Relaxed structures from a DFT study of interstitial Si in Al7BN8 (Cm)

They can include metastable forms and reference structures, such as a clean host or a free molecule. Learned potentials proposed many of the starting structures, and made any amorphous part.

A periodic cell (Al105B15N120Si, charge -2), relaxed in r2SCAN with forces of up to 0.10 eV/Å left:
241
Lattice="9.7746 -9.1373 5.2844 -9.7746 -9.1373 -5.2844 4.8652 -9.1373 -10.5552" pbc="T T T"
N -1.419 -20.746 -13.712
N -1.632 -16.351 -13.419
B -2.104 -17.729 -13.263
Al -4.857 -16.742 -13.156
Al 0.051 -13.685 -13.137
N 0.895 -21.356 -12.254
N 0.532 -18.304 -12.308
N -4.218 -15.249 -12.28
N 0.85 -15.196 -12.278
Al -2.379 -15.118 -12.266
Si -2.624 -18.781 -11.841
N 3.003 -21.34 -10.658
N 2.987 -15.224 -10.677
N -1.914 -12.195 -10.682
N 3.118 -24.372 -10.557
N 3.096 -18.285 -10.553
Al -4.907 -15.243 -10.562
Al -0.018 -12.188 -10.564
Al 0.131 -21.349 -10.53
Al -0.026 -18.292 -10.513
N -1.773 -15.251 -10.529
Al 0.113 -15.237 -10.537
N 3.143 -12.184 -10.545
N -1.889 -18.296 -10.213
N 5.477 -25.906 -9.662
Al 2.488 -19.787 -9.653
Al 2.488 -16.783 -9.659
Al 2.492 -13.669 -9.653
N 0.602 -10.693 -9.652
Al 2.481 -10.703 -9.661
Al 2.49 -22.894 -9.65
N 5.5 -22.839 -9.64
N 0.619 -19.799 -9.632
N 5.48 -19.825 -9.64
N 0.613 -16.774 -9.64
N -4.326 -16.726 -9.599
N 5.465 -16.732 -9.636
N -4.284 -13.743 -9.644
Al -2.406 -13.737 -9.638
N 0.6 -13.686 -9.644
N 5.502 -13.711 -9.629
N 5.491 -10.617 -9.609
Al -2.442 -16.679 -9.533
Al 4.952 -22.873 -7.865
Al 0.052 -19.835 -7.861
Al 4.936 -19.805 -7.863
Al 9.825 -19.803 -7.854
Al 4.929 -16.791 -7.856
Al 0.05 -16.741 -7.862
Al 9.806 -16.725 -7.854
Al -4.837 -13.687 -7.851
Al 0.052 -13.722 -7.864
Al 4.957 -13.735 -7.859
Al 9.703 -13.643 -7.854
N -6.746 -10.787 -7.917
Al -4.831 -10.685 -7.874
Al 0.074 -10.66 -7.869
N 3.039 -22.988 -7.811
N 7.909 -22.634 -7.793
N 7.909 -19.922 -7.801
N 3.021 -19.687 -7.814
N 3.011 -16.896 -7.815
N 7.9 -16.693 -7.801
N -1.863 -13.829 -7.799
N 3.018 -13.599 -7.816
N 2.984 -10.821 -7.81
Al 4.888 -10.731 -7.846
N -1.838 -10.554 -7.816
N 3.01 -7.483 -7.819
N -1.871 -16.589 -7.728
N 7.825 -14.004 -7.691
N -4.018 -9.142 -7.081
N 0.648 -21.343 -7
Al 2.489 -21.342 -7.007
N 5.691 -21.333 -7.025
B 7.339 -21.313 -7.025
N 10.426 -21.315 -6.994
N 0.789 -18.287 -7.033
B 2.435 -18.282 -7.019
N 5.521 -18.303 -6.999
Al 7.364 -18.296 -6.981
N 10.575 -18.269 -7.018
N 5.652 -15.285 -7.008
B 7.313 -15.261 -7.002
N -4.087 -15.221 -6.994
B -2.447 -15.23 -6.96
N 0.641 -15.234 -6.999
Al 2.484 -15.236 -7.002
N 10.389 -15.2 -7.01
B -7.334 -12.186 -7.044
N -4.26 -12.181 -6.975
Al -2.421 -12.183 -6.975
N 0.805 -12.197 -7.023
B 2.428 -12.193 -7.019
N 5.493 -12.237 -6.987
Al 7.372 -12.156 -6.961
B -2.409 -9.146 -7.041
N 0.675 -9.148 -7.013
Al 2.518 -9.149 -6.979
N 5.361 -9.155 -6.902
N -6.866 -12.156 -5.6
N -6.526 -9.133 -5.468
N 2.958 -18.283 -5.439
N 12.742 -18.282 -5.404
N 7.848 -15.291 -5.355
N -1.926 -15.214 -5.375
N 2.954 -12.187 -5.405
N -1.841 -9.136 -5.443
N 2.968 -6.113 -5.416
N 3.127 -21.34 -5.291
Al 5.004 -21.335 -5.267
Al 0.097 -18.279 -5.275
Al 4.863 -18.296 -5.286
N 8.008 -18.303 -5.256
Al 9.883 -18.282 -5.262
Al 4.995 -15.253 -5.263
Al -0.029 -15.228 -5.282
N 3.118 -15.234 -5.281
Al 9.743 -15.238 -5.288
N -1.735 -12.206 -5.27
Al 0.123 -12.204 -5.268
Al 4.855 -12.209 -5.279
Al -4.679 -9.136 -5.328
Al 0.032 -9.141 -5.294
Al 0.123 -6.091 -5.272
N 8.046 -12.266 -5.192
Al -4.998 -12.121 -5.214
N 3.017 -9.141 -5.197
Al 4.853 -9.147 -5.13
Al -7.257 -7.674 -4.56
N 0.59 -19.827 -4.392
Al 2.474 -19.844 -4.425
N 5.493 -19.792 -4.373
Al 7.37 -19.787 -4.366
Al -2.413 -16.776 -4.366
N 5.483 -16.803 -4.372
Al 7.365 -16.819 -4.361
N 0.591 -16.736 -4.381
Al 2.473 -16.724 -4.408
N 10.378 -16.738 -4.371
Al 12.252 -16.724 -4.384
N -4.306 -13.659 -4.351
Al -2.436 -13.654 -4.354
N 0.615 -13.743 -4.369
Al 2.487 -13.745 -4.389
N 5.487 -13.705 -4.36
Al 7.372 -13.741 -4.356
Al -2.314 -10.682 -4.409
N 0.584 -10.654 -4.352
N -4.135 -10.639 -4.442
N -4.178 -7.593 -4.431
Al -2.327 -7.604 -4.409
N 0.609 -4.551 -4.376
Al 2.489 -4.552 -4.393
N 10.395 -13.761 -4.345
Al 7.345 -10.816 -4.255
Al 2.453 -10.659 -4.34
N 5.444 -10.717 -4.316
Al -7.22 -10.495 -4.33
N 0.58 -7.631 -4.345
Al 2.451 -7.628 -4.33
Al -4.715 -10.792 -2.691
Al -4.654 -7.552 -2.655
Al 0.062 -16.766 -2.595
Al 4.943 -16.758 -2.601
Al 9.852 -16.777 -2.591
N 3.026 -16.619 -2.596
N 3.036 -13.813 -2.562
Al 0.07 -13.7 -2.597
Al 4.951 -13.73 -2.588
Al 9.829 -13.716 -2.582
Al 0.061 -10.676 -2.57
Al 0.049 -7.606 -2.564
Al 0.07 -4.582 -2.597
N 3.027 -4.483 -2.581
N -1.857 -16.876 -2.527
N 7.941 -16.894 -2.532
N -1.828 -13.587 -2.526
N 7.916 -13.611 -2.501
N -1.84 -10.781 -2.528
Al 4.928 -10.669 -2.54
N 3.018 -10.538 -2.503
N 3.014 -7.735 -2.491
Al 4.924 -7.611 -2.533
N -1.872 -7.51 -2.523
N -1.844 -4.702 -2.527
N 7.904 -10.855 -2.434
Al 2.506 -18.299 -1.817
N 0.814 -15.231 -1.768
B 2.459 -15.215 -1.767
N 0.78 -3.044 -1.787
N 0.658 -18.28 -1.737
Al 7.382 -15.255 -1.709
B 12.214 -15.252 -1.731
Al -2.413 -15.217 -1.722
N 5.542 -15.247 -1.738
N 10.588 -15.244 -1.739
B -2.416 -12.229 -1.697
N 0.658 -12.193 -1.719
Al 2.495 -12.194 -1.708
N 5.692 -12.206 -1.717
B 7.339 -12.2 -1.681
Al -2.434 -9.166 -1.718
N 0.81 -9.139 -1.734
B 2.438 -9.129 -1.701
N 5.527 -9.144 -1.707
Al 7.369 -9.15 -1.694
B -2.413 -6.064 -1.703
N 0.646 -6.09 -1.718
Al 2.49 -6.065 -1.678
Al -2.368 -3.044 -1.709
N 2.977 -15.213 -0.246
N 7.85 -12.207 -0.084
N 2.968 -9.128 -0.116
Al 4.875 -15.256 -0.023
Al 0.128 -15.231 -0.007
N 8.032 -15.225 0.012
Al 0.019 -12.198 0.004
N 3.128 -12.188 0.021
Al 5.002 -12.198 0.031
Al 9.75 -12.198 -0.001
Al 0.116 -9.139 0.018
Al 4.867 -9.131 0.013
N 7.997 -9.139 0.033
Al 0.027 -6.067 0.013
Al 4.982 -6.059 0.047
Al 0.19 -3.028 0.012
Al 0.006 -0.01 -0.006
N 3.11 -6.04 0.056
N 5.479 -13.756 0.922
Al 7.367 -13.763 0.922
Al 2.515 -13.705 0.893
Al 2.496 -10.69 0.912
N 5.486 -10.641 0.919
Al 7.369 -10.635 0.919
Al 2.488 -7.554 0.925
N 5.483 -7.631 0.92
Al 2.546 -4.454 0.986
Al 9.835 -10.65 2.678
N 7.92 -10.531 2.752
B 7.338 -9.133 3.556

A periodic cell (Al105B15N120Si, charge -2), relaxed in r2SCAN with forces of up to 0.11 eV/Å left:
241
Lattice="9.7746 -9.1373 5.2844 -9.7746 -9.1373 -5.2844 4.8652 -9.1373 -10.5552" pbc="T T T"
Al 0.051 -16.776 -13.153
Al 0.036 -22.86 -13.122
Al 0.049 -19.8 -13.132
N -1.855 -19.691 -13.081
N -1.845 -16.881 -13.081
Al -4.976 -16.833 -13.13
Al 0.035 -13.705 -13.149
N 0.797 -21.332 -12.288
N 0.643 -18.284 -12.277
N -4.281 -15.269 -12.291
Al -2.444 -15.256 -12.281
N 0.795 -15.244 -12.324
B -2.431 -18.238 -12.248
N 2.955 -15.268 -10.774
N 2.951 -21.343 -10.676
N -1.872 -18.262 -10.657
N -1.939 -12.191 -10.69
Al 0.004 -18.279 -10.555
Al 0.096 -15.253 -10.576
Al -4.931 -15.23 -10.57
N -1.774 -15.235 -10.561
Al -0.036 -12.183 -10.574
N 3.177 -12.198 -10.648
N 3.088 -24.424 -10.498
Al 0.098 -21.333 -10.538
Al 4.851 -21.34 -10.55
N 3.103 -18.289 -10.534
Al 4.769 -9.197 -10.486
Al 2.469 -13.701 -9.806
Al 2.484 -16.782 -9.654
Al -2.445 -13.751 -9.687
N -4.309 -13.725 -9.655
N 0.569 -13.711 -9.679
N 5.516 -13.737 -9.66
N 0.549 -10.679 -9.674
N 5.603 -10.685 -9.697
N 5.446 -25.942 -9.616
Al 2.468 -22.911 -9.629
N 5.462 -22.836 -9.635
N 0.593 -19.788 -9.634
Al 2.476 -19.786 -9.642
N 5.463 -19.831 -9.636
N 0.605 -16.776 -9.638
N -4.249 -16.685 -9.614
Al -2.391 -16.711 -9.643
N 5.451 -16.719 -9.63
Al 2.487 -10.735 -9.617
N 3.462 -9.714 -8.376
N 3.087 -13.987 -8.048
Al 4.915 -22.882 -7.854
Al 0.056 -19.814 -7.852
Al 4.934 -19.8 -7.855
Al 9.81 -19.814 -7.869
Al 0.05 -16.772 -7.862
Al 9.813 -16.739 -7.865
Al -0.074 -13.83 -7.924
Al -4.818 -13.692 -7.87
Al 4.959 -13.737 -7.894
Al -4.817 -10.671 -7.865
Al -0.002 -10.637 -7.899
Al 5.035 -10.531 -7.938
N 3.01 -22.906 -7.801
N 7.89 -22.731 -7.798
N 7.893 -19.932 -7.799
N 3.019 -19.682 -7.798
N 3.012 -16.966 -7.792
Al 4.929 -16.773 -7.849
N -1.859 -16.636 -7.805
N 7.896 -16.618 -7.794
N -1.941 -13.883 -7.834
N 7.887 -13.82 -7.785
N -6.733 -10.777 -7.804
N -1.902 -10.518 -7.814
Si 2.28 -12.35 -7.681
N 2.928 -7.321 -7.676
N 10.533 -18.274 -7.058
N 0.481 -12.283 -7.079
N 0.636 -21.314 -6.986
Al 2.476 -21.309 -6.974
N 5.68 -21.334 -7.018
B 7.306 -21.335 -6.998
N 10.404 -21.329 -7.01
N 0.804 -18.29 -7.014
B 2.45 -18.297 -7.018
N 5.526 -18.284 -6.995
Al 7.369 -18.277 -6.984
Al 2.467 -15.351 -6.987
N 0.626 -15.26 -6.999
N -4.093 -15.229 -7.008
B -2.476 -15.23 -7.013
N 5.704 -15.241 -7.002
B 7.326 -15.242 -6.981
N 10.403 -15.237 -6.985
B -7.307 -12.185 -7.019
N -4.219 -12.184 -7.007
Al -2.373 -12.192 -6.992
N 5.422 -12.152 -6.999
Al 7.321 -12.169 -6.986
N 0.645 -9.172 -6.99
N -4.078 -9.136 -7.021
B -2.452 -9.141 -7.017
N 5.793 -9.105 -6.959
Al 2.517 -9.239 -6.872
B 2.705 -11.584 -6.06
N 12.669 -18.301 -5.565
N 2.971 -18.271 -5.393
N -1.922 -15.221 -5.411
N 7.873 -15.242 -5.393
N -6.747 -12.199 -5.424
N -1.921 -9.146 -5.407
Al 4.985 -21.316 -5.262
Al 0.112 -18.271 -5.256
Al 4.868 -18.276 -5.275
N 8.001 -18.27 -5.265
Al 9.899 -18.273 -5.279
Al 9.78 -15.261 -5.255
Al -0.021 -15.228 -5.275
N 3.119 -15.225 -5.257
Al 5.006 -15.231 -5.251
Al -4.868 -12.193 -5.289
N 7.984 -12.182 -5.26
N -6.62 -9.129 -5.262
Al -4.756 -9.136 -5.265
Al -0.02 -9.139 -5.282
Al 0.105 -6.076 -5.251
N 2.951 -6.015 -5.345
N 3.113 -21.291 -5.249
N -1.796 -12.193 -5.237
Al 0.074 -12.184 -5.246
Al 4.978 -12.175 -5.179
Al 5.047 -9.097 -5.226
N 3.203 -8.978 -5.141
N 3.144 -12.162 -4.789
N 0.601 -19.812 -4.358
Al 2.48 -19.812 -4.356
N 5.484 -19.772 -4.364
Al 7.364 -19.762 -4.381
Al -2.405 -16.775 -4.383
N 5.488 -16.78 -4.353
Al 7.378 -16.791 -4.358
N 0.604 -16.724 -4.353
Al 2.484 -16.73 -4.352
N 0.611 -13.73 -4.35
Al 7.404 -13.694 -4.358
N -4.281 -10.688 -4.358
Al -2.402 -10.691 -4.359
Al 7.407 -10.671 -4.352
Al -7.212 -10.648 -4.399
N -4.267 -7.595 -4.367
Al -2.394 -7.592 -4.383
N 0.597 -7.63 -4.359
N 0.589 -4.525 -4.356
Al 12.293 -16.859 -4.263
N 10.384 -16.756 -4.34
N -4.289 -13.69 -4.346
Al -2.413 -13.687 -4.348
N 5.538 -13.717 -4.332
N 10.352 -13.737 -4.345
N 0.573 -10.627 -4.331
N 5.55 -10.642 -4.324
Al 2.477 -10.47 -4.283
Al -7.321 -7.676 -4.35
Al 2.48 -7.547 -4.326
Al 2.473 -4.496 -4.349
Al 2.49 -13.8 -4.248
N -1.857 -16.853 -2.57
Al 0.054 -16.776 -2.563
Al 9.877 -16.772 -2.558
Al 4.942 -16.747 -2.574
Al 0.058 -13.707 -2.563
Al 4.954 -13.731 -2.562
Al 9.823 -13.689 -2.561
Al 0.052 -10.671 -2.559
Al 4.933 -10.626 -2.57
Al 0.065 -7.602 -2.582
Al 4.937 -7.614 -2.574
N -1.85 -7.515 -2.55
N -1.863 -4.708 -2.564
Al 0.052 -4.571 -2.585
N 7.926 -16.882 -2.519
N 3.028 -16.64 -2.512
N -1.857 -13.596 -2.506
N 7.91 -13.576 -2.513
N -1.86 -10.8 -2.512
N 7.921 -10.786 -2.511
N 3.025 -7.698 -2.478
N 3.042 -4.427 -2.516
N 3.03 -13.882 -2.437
N 3.013 -10.446 -2.429
B -2.43 -6.12 -1.758
Al -2.387 -3.035 -1.767
N 0.846 -3.049 -1.766
N 0.632 -18.282 -1.685
Al 2.471 -18.281 -1.684
Al -2.391 -15.26 -1.68
N 0.805 -15.239 -1.716
B 2.447 -15.232 -1.674
N 5.541 -15.242 -1.705
Al 7.386 -15.24 -1.705
N 10.535 -15.198 -1.711
B 12.195 -15.208 -1.705
B -2.439 -12.201 -1.708
N 0.651 -12.188 -1.712
Al 2.493 -12.166 -1.704
N 5.68 -12.178 -1.741
B 7.327 -12.185 -1.721
Al -2.386 -9.146 -1.711
N 0.8 -9.126 -1.718
B 2.451 -9.125 -1.677
N 5.531 -9.123 -1.703
Al 7.369 -9.136 -1.707
N 0.651 -6.082 -1.726
Al 2.492 -6.064 -1.688
N 2.965 -15.255 -0.088
N 7.844 -12.185 -0.136
N 2.959 -9.118 -0.073
Al 0.096 -15.266 0.044
Al 4.864 -15.245 0.008
N 8.005 -15.232 0.023
N 3.112 -12.188 0.032
Al 4.988 -12.187 0.017
Al 9.748 -12.172 0.01
Al 0.113 -9.139 0.029
Al 4.859 -9.129 0.009
N 8.01 -9.13 0.011
Al -0.012 -6.083 -0.014
N 3.128 -6.088 0.037
Al 4.998 -6.093 0.027
Al 0.17 -3.052 -0.012
Al 2.475 -13.689 0.916
N 5.479 -13.734 0.909
Al 7.361 -13.743 0.897
Al 2.48 -10.694 0.921
N 5.477 -10.638 0.903
Al 7.36 -10.626 0.884
Al 2.473 -7.566 0.929
N 5.489 -7.635 0.915
Al 2.515 -4.586 0.909
N 7.915 -10.551 2.686
Al 9.83 -10.644 2.709
B 7.328 -9.134 3.537

A periodic cell (Al42B6N48Si, charge -1, atomic moments summing to 0.5 μB), relaxed in r2SCAN with forces of up to 0.32 eV/Å left:
97
Lattice="9.7657 0 0.0055 4.8829 -9.1373 0.0027 -0.0177 0 -10.5579" pbc="T T T"
N 12.873 -6.095 -10.522
Al 4.856 -3.096 -10.529
N 7.991 -3.108 -10.497
Al 9.866 -3.106 -10.498
Al 5.001 -0.033 -10.53
Al 9.675 -6.172 -10.449
Al 7.237 -7.7 -9.867
N 5.351 -7.677 -9.733
N 10.486 -7.669 -9.664
Al 2.474 -1.531 -9.666
Al 12.34 -7.631 -9.65
N 5.497 -4.588 -9.622
Al 7.398 -4.643 -9.572
N 10.337 -4.638 -9.595
Al 12.209 -4.645 -9.601
N 5.461 -1.585 -9.625
Al 7.339 -1.603 -9.631
N 10.354 -1.536 -9.615
N 8.534 -6.427 -8.25
B 7.814 -7.733 -7.982
Al 5.041 -7.619 -7.884
Al 10.026 -7.522 -7.879
N 12.851 -7.497 -7.772
N 3.068 -4.738 -7.782
Al 9.685 -4.736 -7.833
Al 4.961 -4.566 -7.848
N 3.036 -1.558 -7.812
N 7.86 -1.585 -7.786
Al 9.755 -1.629 -7.847
Al 4.952 -1.505 -7.847
N 7.796 -4.169 -7.716
N 10.408 -9.111 -6.967
N 5.554 -6.078 -6.98
Al 2.447 -3.166 -6.97
N 10.369 -3.142 -6.993
N 5.644 -3.001 -6.978
B 7.274 -2.944 -6.999
N 0.674 -0.094 -6.97
Si 2.471 -0.052 -6.955
Al 12.275 -9.104 -6.949
N 10.748 -6.087 -6.916
B 12.289 -6.095 -6.95
Al 7.381 -5.835 -6.942
Al 4.9 -6.114 -5.26
N 12.8 -6.117 -5.321
Al 9.735 -3.086 -5.265
N 7.844 -3.019 -5.335
N 8.029 -6.077 -5.234
Al 9.918 -6.111 -5.232
N 3.101 -3.094 -5.242
Al 4.98 -3.056 -5.238
N 3.009 -0.087 -5.216
Al 0.058 -0.043 -5.205
Al 4.914 -0.013 -5.224
N 7.969 -0.015 -5.201
N 5.501 -7.628 -4.358
Al 7.38 -7.586 -4.357
Al 12.256 -7.652 -4.318
N 10.38 -7.647 -4.31
Al 2.487 -4.581 -4.334
N 5.496 -4.602 -4.349
Al 7.376 -4.581 -4.337
N 10.375 -4.567 -4.313
Al 2.468 -1.645 -4.299
N 10.359 -1.591 -4.332
N 5.479 -1.526 -4.32
Al 7.352 -1.514 -4.315
Al 4.942 -7.658 -2.575
Al 4.934 -4.585 -2.577
Al 9.814 -1.571 -2.559
N 12.793 -7.772 -2.484
Al 9.818 -7.628 -2.538
N 7.903 -7.529 -2.543
N 7.908 -4.711 -2.524
Al 9.821 -4.625 -2.536
N 3.02 -4.488 -2.499
N 3.026 -1.741 -2.501
Al 4.942 -1.578 -2.548
N 7.906 -1.444 -2.487
N 5.673 -6.116 -1.77
Al 2.493 -0.066 -1.766
B 7.323 -6.106 -1.748
N 10.389 -6.128 -1.652
Al 12.228 -6.127 -1.663
B 2.445 -3.098 -1.688
N 5.529 -3.088 -1.69
Al 7.37 -3.097 -1.663
N 10.575 -3.087 -1.701
N 0.653 -0.049 -1.737
N 5.697 -0.041 -1.732
B 7.323 -0.049 -1.694
N 7.8 -6.135 -0.255
N 2.97 -3.102 -0.101
N 3.142 -0.08 -0.069
N 7.857 -0.079 -0.135
Al 4.982 -6.088 -0.009
Al 9.727 -0.077 -0.025

A periodic cell (Al42B6N48Si, charge -2), relaxed in r2SCAN with forces of up to 0.29 eV/Å left:
97
Lattice="9.7657 0 0.0055 4.8829 -9.1373 0.0027 -0.0177 0 -10.5579" pbc="T T T"
N 12.883 -6.1 -10.516
Al 4.871 -3.104 -10.519
N 7.991 -3.134 -10.482
Al 9.864 -3.109 -10.496
Al 5.008 -0.038 -10.521
Al 9.648 -6.186 -10.399
Al 7.275 -7.684 -9.837
N 5.382 -7.679 -9.733
N 10.496 -7.688 -9.653
Al 2.484 -1.53 -9.664
Al 12.344 -7.631 -9.62
N 5.507 -4.598 -9.611
N 10.349 -4.629 -9.6
Al 12.21 -4.647 -9.604
N 5.47 -1.592 -9.62
Al 7.349 -1.618 -9.62
N 10.362 -1.541 -9.617
Al 7.426 -4.703 -9.527
N 8.507 -6.31 -8.45
B 7.814 -7.67 -7.941
Al 5.153 -7.606 -7.865
Al 9.895 -7.581 -7.887
N 12.888 -7.49 -7.764
N 3.044 -4.736 -7.787
Al 9.68 -4.734 -7.837
Al 4.944 -4.55 -7.841
N 3.038 -1.565 -7.817
N 7.871 -1.585 -7.782
Al 9.76 -1.632 -7.844
Al 4.955 -1.497 -7.839
N 7.79 -4.165 -7.668
Si 7.378 -9.132 -7.007
N 10.45 -9.132 -6.953
Al 12.295 -9.093 -6.953
B 12.265 -6.124 -6.974
N 5.514 -6.025 -6.955
Al 7.36 -5.897 -6.978
Al 2.445 -3.162 -6.971
N 10.371 -3.146 -6.985
N 5.638 -2.989 -6.969
B 7.275 -2.943 -6.978
N 0.684 -0.118 -6.967
N 10.705 -6.128 -6.938
Al 4.878 -6.1 -5.258
N 12.774 -6.116 -5.317
Al 9.731 -3.085 -5.26
N 7.842 -3.002 -5.318
N 8.031 -6.062 -5.247
Al 9.912 -6.114 -5.24
N 3.097 -3.092 -5.238
Al 4.976 -3.051 -5.235
N 3.016 -0.082 -5.247
Al 0.065 -0.043 -5.214
Al 4.92 -0.013 -5.233
N 7.976 -0.011 -5.191
N 5.497 -7.622 -4.366
Al 7.381 -7.584 -4.394
Al 7.37 -4.578 -4.354
Al 12.251 -7.651 -4.314
N 10.378 -7.648 -4.306
Al 2.479 -4.578 -4.332
N 5.488 -4.594 -4.342
N 10.371 -4.569 -4.311
Al 2.472 -1.63 -4.311
N 10.362 -1.588 -4.328
N 5.477 -1.524 -4.309
Al 7.35 -1.504 -4.305
Al 4.94 -7.66 -2.581
N 7.898 -7.538 -2.574
Al 4.927 -4.584 -2.576
Al 9.817 -1.572 -2.555
N 12.792 -7.775 -2.479
Al 9.813 -7.628 -2.535
N 7.903 -4.707 -2.54
Al 9.815 -4.636 -2.531
N 3.014 -4.487 -2.494
N 3.024 -1.735 -2.504
Al 4.94 -1.577 -2.541
N 7.906 -1.448 -2.473
N 5.661 -6.117 -1.784
B 7.314 -6.115 -1.773
Al 2.493 -0.056 -1.765
Al 12.222 -6.133 -1.65
B 2.447 -3.1 -1.686
N 5.528 -3.09 -1.686
Al 7.371 -3.112 -1.651
N 10.571 -3.09 -1.701
B 7.329 -0.057 -1.682
N 0.653 -0.048 -1.738
N 5.699 -0.044 -1.726
N 10.383 -6.134 -1.634
N 7.785 -6.149 -0.312
N 2.982 -3.101 -0.105
N 3.146 -0.073 -0.068
N 7.869 -0.085 -0.124
Al 4.999 -6.097 -0.006
Al 9.74 -0.071 -0.016

A periodic cell (Al42B6N48Si, charge -3, atomic moments summing to 0.4 μB), relaxed in r2SCAN with forces of up to 0.37 eV/Å left:
97
Lattice="9.7657 0 0.0055 4.8829 -9.1373 0.0027 -0.0177 0 -10.5579" pbc="T T T"
Al 9.667 -6.169 -10.467
Al 4.868 -3.099 -10.519
N 7.981 -3.142 -10.465
Al 9.854 -3.094 -10.497
Al 4.998 -0.034 -10.514
Al 9.747 -0.042 -10.549
Al 7.359 -7.602 -9.777
N 5.456 -7.655 -9.682
N 10.471 -7.663 -9.657
Al 12.314 -7.625 -9.665
N 5.506 -4.596 -9.612
N 10.345 -4.629 -9.619
Al 12.217 -4.643 -9.65
N 5.469 -1.588 -9.609
Al 7.351 -1.624 -9.6
Al 2.484 -1.5 -9.637
N 10.361 -1.532 -9.603
Al 7.418 -4.738 -9.525
N 8.275 -6.357 -8.572
Al 5.047 -7.615 -7.854
Al 9.934 -7.647 -7.858
Al 9.691 -4.701 -7.857
B 7.95 -7.713 -7.829
N 12.849 -7.512 -7.814
N 3.037 -4.735 -7.833
Al 4.943 -4.572 -7.844
N 3.035 -1.577 -7.793
N 7.881 -1.61 -7.767
Al 9.758 -1.637 -7.836
Al 4.955 -1.518 -7.825
N 7.823 -4.19 -7.644
N 5.518 -6.062 -6.963
N 10.648 -6.12 -6.993
B 12.248 -6.116 -7.021
Al 7.363 -5.927 -6.963
Al 2.455 -3.182 -6.958
N 10.381 -3.142 -6.981
N 5.643 -3.02 -6.964
N 0.637 -0.115 -6.957
Si 2.449 -0.006 -7.011
Al 12.32 -9.114 -6.932
B 7.303 -2.96 -6.946
N 5.615 -0.049 -6.939
N 12.75 -6.118 -5.491
Al 9.904 -6.116 -5.258
Al 9.746 -3.09 -5.251
N 7.846 -2.99 -5.323
N 3.007 -0.104 -5.251
N 12.86 -9.119 -5.16
Al 4.85 -6.108 -5.248
N 8.023 -6.045 -5.23
N 3.09 -3.124 -5.216
Al 4.965 -3.054 -5.23
Al 0.057 -0.048 -5.191
Al 4.919 -0.016 -5.239
N 5.502 -7.63 -4.371
Al 7.384 -7.59 -4.408
Al 7.363 -4.566 -4.353
N 10.384 -7.646 -4.327
Al 12.281 -7.567 -4.277
Al 2.513 -4.666 -4.292
N 5.485 -4.591 -4.35
N 10.385 -4.578 -4.324
Al 2.473 -1.647 -4.294
N 10.36 -1.593 -4.311
N 5.473 -1.528 -4.301
Al 7.348 -1.486 -4.293
Al 4.9 -7.635 -2.593
Al 9.834 -7.631 -2.552
N 7.914 -7.528 -2.592
N 7.916 -4.691 -2.559
Al 4.888 -4.602 -2.585
Al 9.836 -4.621 -2.546
N 3.02 -1.68 -2.484
Al 4.932 -1.579 -2.529
Al 9.81 -1.552 -2.535
N 7.902 -1.476 -2.46
N 12.772 -7.905 -2.42
N 2.996 -4.35 -2.433
N 5.672 -6.115 -1.785
B 7.334 -6.104 -1.814
Al 12.275 -6.128 -1.771
N 10.416 -6.128 -1.669
N 5.525 -3.103 -1.687
N 10.559 -3.062 -1.69
B 2.452 -3.05 -1.667
N 5.691 -0.057 -1.71
B 7.34 -0.081 -1.67
N 0.65 -0.018 -1.724
Al 2.492 -0.009 -1.745
Al 7.369 -3.127 -1.643
N 7.814 -6.123 -0.382
N 2.98 -3.06 -0.08
N 7.881 -0.096 -0.085
Al 5.017 -6.101 -0.009
N 12.91 -6.107 -0.012
N 3.141 -0.03 -0.034
